1. initially clean Al(100) after adsorption of 6.3 I atoms per nm², lateral cell area of 1.27 nm²: r2SCAN+rVV10 (remark: a rebuilt layer, which a real surface needn't reach; from a provisional projection) mean I-Al ICOHP (added I bonded to 2 Al) -3.19 eV, mean I-Al bond order ICOBI (added I bonded to 2 Al) 0.53